| Formula | System | Method | Remark | Passivation reaction energy relative to F2 molecules, with the Fermi level at Si0.75Ge0.25 midgap (negative if exothermic) [eV] | Defect passivation reaction energy from HF evolving 1/2 H2, exothermic negative, E_F at midgap of Si0.75Ge0.25 [eV] |
|---|---|---|---|---|---|
| Si_2Ge≡Ge• dangling bond with added F, near the SiO2/relaxed Si0.75Ge0.25(001) interface | d_int = 1.4 Å (in Si0.75Ge0.25, from interface #1) | DFT-HSE06 | one site in one model; the site was built around H, so may be tight; a lower structure may be missing; not checked against measurements | -3.69 | -0.78 |